First-principles data

CoZn [Pm3̄m]; optPBE-vdW; formation enthalpy: 0.0 eV/atom
rhombohedral SrUO₄; N12; formation enthalpy: -3.1 eV/atom; vs expt.: formation enthalpy -1989.6 kJ/mol, or -3.4368 eV/atom (α, 298.15 K, critically selected value from earlier measurements)
MgPb₄S₅ [R3̄m]; r²SCAN+rVV10; formation enthalpy: -0.9 eV/atom
Sr₄CaTe₅ [I4/mmm]; AM05 (remark: doubtful: it includes the strain energy of another functional's geometry); formation enthalpy: -1.7 eV/atom
MgY₂SnO₆ [R3̄]; OFR2; formation enthalpy: -2.9 eV/atom
Cu3GeN [Pm-3m]; HSE06 hybrid DFT (remark: doubtful: it includes the strain energy of another functional's geometry); formation enthalpy: 0.5 eV/atom
CuAg3Br4 [P-43m]; HSE06 hybrid DFT; formation enthalpy: -0.6 eV/atom
Cs₂ThBr₂I₄ [C2/m]; DFT (PBEsol); formation enthalpy: -1.7 eV/atom
HfTi2Fe6Sn3 [Immm]; DFT-LDA (remark: doubtful: it includes the strain energy of another functional's geometry); formation enthalpy: -0.4 eV/atom
TaNbWCu [P4mm]; r²SCAN+SOC; formation enthalpy: 0.1 eV/atom
CdBeSe₂ [I4̄2d]; rSCAN (remark: doubtful: it includes the strain energy of another functional's geometry); formation enthalpy: -0.8 eV/atom
YNiSiN [P4/nmm]; DFT-LDA; formation enthalpy: -1.4 eV/atom